DFT results

Calculations on Na2O2 (Immm) with G0W0@r²SCAN yield an offset of the lowest direct bandgap above the fundamental bandgap in one-shot GW before excitonic corrections of 0.29 eV. With G0W0@r²SCAN, we obtain for RbKO (Pnma) an offset of the lowest direct bandgap above the fundamental bandgap in one-shot GW before excitonic corrections of 0.00 eV. With G0W0@r²SCAN, we obtain for rhombohedral perovskite lanthanum aluminium oxide an offset of the lowest direct bandgap above the fundamental bandgap in one-shot GW before excitonic corrections of 0.11 eV. Calculations on Cs2Li2TiO4 (P-1) with G0W0@r²SCAN yield an offset of the lowest direct bandgap above the fundamental bandgap in one-shot GW before excitonic corrections of 0.12 eV. Calculations on YIn3Cl6 (P21) with G0W0@r²SCAN yield an offset of the lowest direct bandgap above the fundamental bandgap in one-shot GW before excitonic corrections of 0.02 eV. Calculations on Ba2ZrSnO6 (P4/mmm) with G0W0@r²SCAN yield an offset of the lowest direct bandgap above the fundamental bandgap in one-shot GW before excitonic corrections of 0.39 eV. Calculations on NaSH (P21/m) with G0W0@r²SCAN yield an offset of the lowest direct bandgap above the fundamental bandgap in one-shot GW before excitonic corrections of 0.00 eV. With G0W0@r²SCAN, we obtain for K3Ho(PO4)2 (P21/m) (remark: 4f levels left out) an offset of the lowest direct bandgap above the fundamental bandgap in one-shot GW before excitonic corrections of 0.06 eV. With G0W0@r²SCAN, we obtain for KMgBr3 (Pnma) an offset of the lowest direct bandgap above the fundamental bandgap in one-shot GW before excitonic corrections of 0.00 eV. With G0W0@r²SCAN, we obtain for K2LiAlH6 (R-3m) an offset of the lowest direct bandgap above the fundamental bandgap in one-shot GW before excitonic corrections of 0.34 eV. Calculations on Bi2Sn2Se2S3 (P-3m1) with G0W0@r²SCAN yield an offset of the lowest direct bandgap above the fundamental bandgap in one-shot GW before excitonic corrections of 0.00 eV. With G0W0@r²SCAN, we obtain for SrBe3O4 (P-62c) an offset of the lowest direct bandgap above the fundamental bandgap in one-shot GW before excitonic corrections of 0.00 eV. Calculations on cesium scandium double molybdate (P-3m1) with G0W0@r²SCAN yield an offset of the lowest direct bandgap above the fundamental bandgap in one-shot GW before excitonic corrections of 0.00 eV. With G0W0@r²SCAN, we obtain for dirubidium disulfide (Immm) an offset of the lowest direct bandgap above the fundamental bandgap in one-shot GW before excitonic corrections of 0.24 eV. Calculations on Sr2PO3F3 (Cc) with G0W0@r²SCAN yield an offset of the lowest direct bandgap above the fundamental bandgap in one-shot GW before excitonic corrections of 0.27 eV. With G0W0@r²SCAN, we obtain for KMgCl3 (Pm-3m) an offset of the lowest direct bandgap above the fundamental bandgap in one-shot GW before excitonic corrections of 0.46 eV.